Calculated properties

According to rev-vdW-DF2//r²SCAN+rVV10, a neutral Zn atom on In's site in clean InAs(111)B(2×2) slab (1.92 nm² surface cell) (remark: r2SCAN+rVV10 missed its lab check) has an E(layer 2) − E(layer 6) of 0.09 eV and an E(layer 4) − E(layer 6) of 0.05 eV.